Computed values

compound	symmetry	functional	result
Mg2CrIr5B2	P4/mbm	r2SCAN	abs(m_spin) on Cr (SOC) 2.46 μ_B
cubic Be4O7W	F-43m, no. 216	HSE06	calculated minimum vertical gap between the valence and conduction bands 4.15 eV; calculated band gap with SOC 4.01 eV; calculated spin-orbit-corrected direct band-gap energy 4.01 eV
tetragonal CFeNi2Sc	P4/mmm, no. 123	r2SCAN	magnetization M 0.00 μ_B/atom
tetragonal GaIn4Sr2Zn3	P-4m2, no. 115	r2SCAN	Ga 4s orbital occupancy per atom 1.2; gallium 4s band centre (filled states only, Fermi level at zero) -6.41 eV; Ga 4p orbital occupancy per atom 2.4; gallium 4p band centre (filled states only, Fermi level at zero) -3.14 eV
monoclinic CdNa2PuS4	P2/m, no. 10	r2SCAN	Pu–S nearest-neighbor distance 2.68 Å; Cd–S nearest-neighbor distance 2.73 Å; Na–S nearest-neighbor distance 2.83 Å
La2Zn3In3	Pmmm	r2SCAN	La 5d orbital occupancy per atom 2.8; lanthanum 5d band centre (filled states only, Fermi level at zero) -1.79 eV; La 4f orbital occupancy per atom 0.1; lanthanum 4f band centre (filled states only, Fermi level at zero) -1.34 eV; Zn 3d orbital occupancy per atom 10; zinc 3d band centre (filled states only, Fermi level at zero) -7.16 eV
FeNi6Zn	P4/mmm	r2SCAN	formation enthalpy -0.13 eV/atom
tetragonal Hf2NbSn	P4/mmm, no. 123	r2SCAN	ε_2^inter(3 eV) 18; ε_2^inter(5 eV) 10
tetragonal Ag3AuSr	I4mm, no. 107	r2SCAN	ε_2^inter(0.5 eV) 72; ε_2^inter(0.75 eV) 51; ε_2^inter(1 eV) 22; ε_2^inter(1.25 eV) 15; ε_2^inter(1.5 eV) 9.9; ε_2^inter(2 eV) 13
Nb2VRu5	Pbam	r2SCAN	bulk elastic modulus 269 GPa
tetragonal CoHfPt6	P4/mmm, no. 123	r2SCAN	formation enthalpy -0.63 eV/atom
CdZnTeSe	R3m	GW (G₀W₀@r²SCAN)	calculated minimum vertical gap between the valence and conduction bands 1.91 eV; quasiparticle renormalization factor Z at the VBM 0.78; QP renormalization factor Z_CBM 0.80; calculated band gap with SOC 1.68 eV; calculated spin-orbit-corrected direct band-gap energy 1.68 eV